Calculated properties

Cd₃S₂Te₂Zn (R3m, no. 160) by HSE06 → m_e* 0.14 m0